DFT results

We ran TPSS on FeCoPd in #156 and found that its density of states within about 0.2 eV of the Fermi energy is 1.108 states/eV per atom, its mean Fermi speed is 2.632 10⁵ m/s, its spin polarization near the Fermi level is -72.50 % and its largest atomic spin magnetic moment is 2.848 Bohr magnetons. We ran PBE on ordered Ga0.8Al0.2P in #44 (-2.4% biaxial strain in the (001) plane) and found that its distance from Al to its farthest first-shell neighbor is 2.360 Å and its perpendicular strain ε⊥ along the (001) normal is 2.050 %.